Simulation summary

Crystal	Space group	Method	ΔEf [eV per atom]
La2Rh3Pt	No. 166	r²SCAN	-0.87
Sr2Au3Sn4Ge	P-4m2	r²SCAN	-0.51
hexagonal close-packed Tc	-	r²SCAN	0.00
HfV4Mo5	No. 123	r²SCAN	-0.07